Computed values

We ran DD-RSH-CAM on HfAl2F8 (C2/m) and found that its theoretical smallest direct gap is 5.887 eV.
We ran r²SCAN on NaVF₃ (Imma) and found that its formation energy is -2.98 eV per atom.
When Sc₄In₃Ge (Pmm2) is calculated with r²SCAN, the volume is 23.0 Å³ per atom.
We ran r²SCAN on Cu₅Sn (C2/m) and found that its density is 9.159 g/cm³, its mean distance to the nearest neighbour is 2.598 Å, its lattice constant a is 4.589 Å, its lattice constant b is 8.006 Å, its lattice constant c is 4.555 Å and its β of the conventional cell is 108.9 °.
We ran PET-OMat-S (machine-learned potential) on TiMnPtIn (F-43m) and found that its lowest optical phonon at the zone centre (negative if imaginary) is 163.5 cm⁻¹.
We ran r²SCAN+rVV10 on Al₂B₂N₃P (R3m) and found that its volume is 10.0 Å³ per atom.
When Sn₂Cd₂Se₃Te (C2/m) is calculated with SOGGA, the formation energy is -0.39 eV per atom.
When TlTe₂ (C2/m) is calculated with GGA-PBEsol (remark: doubtful), the lattice constant a is 8.168 Å.
When SnGePb4 (Cm) (at 2 GPa) is calculated with GGA-PBEsol, the volume is 34.9 Å³ per atom.
When Nb2MnIn (P4/mmm) (-1.5% biaxial strain in the (001) plane, other dimensions held) is calculated with PBEsol+DMFT, the theoretical band gap is 0.00 eV.
We ran HSE on AgAu₃Sn (C2/c) and found that its volume is 18.7 Å³ per atom.
When C₃F₃BrN₂S₃ (P2₁/m) (with the lattice vectors of C₃H₃BrN₂S₃) is calculated with rVV10 (remark: doubtful), the hole mass (harmonic mean over directions) is 1.840 m_e.
We ran GGA-PBEsol on NaAlSiSe₄ (I-4) and found that its mean electron effective mass is 0.63 electron masses.
We ran r²SCAN+rVV10 on HfCo₆Ge₆ (P6/mmm) (+0.8% equibiaxial strain in (10-10)) and found that its density of states within about 0.4 eV of the Fermi level is 0.585 states/eV per atom.
In the lab, Ni3Sb (δ, Pmmn) shows a formation enthalpy of -0.195 eV/atom. When Ni₃Sb (I4/mmm) is calculated with HSE, the formation energy is -0.17 eV per atom.
When Nb2GaC (R-3m) is calculated with PBEsol+DMFT, the theoretical band gap is 0.00 eV.
We ran HISS on HfMnAu₆ (C2/m) (+2.4% uniaxial deformation along [010]) and found that its density of states within about 0.2 eV of the Fermi level is 0.260 states/eV per atom, its spin polarisation near the Fermi level is 4.10 %, its largest spin moment on one atom is 4.678 μB, its energy relative to the unstrained cell is 2.295 meV/atom and its uniaxial stress, positive in tension is 1.780 GPa.
We ran LDA on Sc₄PdCu₂Ga (R-3m) and found that its density of states within about 0.2 eV of the Fermi level is 0.773 states/eV per atom.
We ran SevenNet-0+D3(BJ) (machine-learned potential) on C₂₈F₁₄O₆ (P2₁/c) and found that its formation energy is -0.68 eV per atom.
When SrGeS₂O₈ (R-3m) is calculated with MACE-MPA-0 (machine-learned potential), the volume is 13.1 Å³ per atom.
When Al6Sn5 (R-3c) is calculated with GGA-PBEsol (remark: doubtful: the gap is so narrow that the bands may be inverted), the hole mass (harmonic mean over directions) is 0.083 m_e.
We ran SevenNet-0+D3(BJ) (machine-learned potential) on SrLaF5 (P4/mmm) and found that its formation energy is -4.02 eV per atom.
We ran MACE-MPA-0 (machine-learned potential) on V₂Pt₃ (Immm) (+1.5% equibiaxial strain in (100)) and found that its energy relative to the unstrained cell is 9.095 meV/atom and its mean in-plane stress, positive in tension is 6.559 GPa.
We ran r²SCAN on HfTi2Cu4Si4 (Imm2) (+1% biaxial strain in the (010) plane) and found that its longest distance from Cu to its first shell of neighbours is 2.457 Å and its strain normal to the (010) plane is -0.860 %.
When FeCoMn (Pnma) (+2% uniaxial deformation along [010]) is calculated with MEAM (force field), the energy relative to the unstrained cell is 2.971 meV/atom and the uniaxial stress, positive in tension is 4.084 GPa.
When NaLi2Rh3S6 (R-3) (+1.6% uniaxial strain along [0001], other dimensions held) is calculated with GLLB-SC, the hole mass (harmonic mean over directions) is 1.499 m_e.
We ran GGA-PBEsol on Hf₄Si₂CN (P-3m1) (remark: without LO-TO splitting) and found that its highest zone-center phonon frequency is 606 cm⁻¹.
When TiMoAs₂ (Pmc2₁) (+1% uniaxial deformation along [001]) is calculated with r²SCAN, the density of states within about 0.2 eV of the Fermi level is 0.416 states/eV per atom, the energy relative to the unstrained cell is 0.751 meV/atom and the uniaxial stress, positive in tension is 1.512 GPa.
When Au₂AgSb (P4/mmm) (with the lattice vectors of Pd₂AgSb) is calculated with GGA-PBEsol, the density of states within about 0.2 eV of the Fermi level is 0.288 states/eV per atom, the mean Fermi velocity is 10.20 10⁵ m/s, the elastic constant C11 is 269.6 GPa, the elastic constant C12 is 156.2 GPa, the elastic constant C13 is 229.4 GPa and the elastic constant C33 is 222.2 GPa.
We ran r²SCAN on Cu₅Co₇ (P3m1) and found that its density of states within about 0.4 eV of the Fermi level is 0.612 states/eV per atom, its spin polarisation near the Fermi level is -56.55 % and its largest spin moment on one atom is 1.921 μB.
When Rb₂KNbO₄ (I-42m) is calculated with HSE, the mean electron effective mass is 0.60 electron masses.
We ran HSE on Pb2AlNbO6 (Fm-3m) (+2.4% uniaxial strain along [110]) and found that its volume is 12.1 Å³ per atom.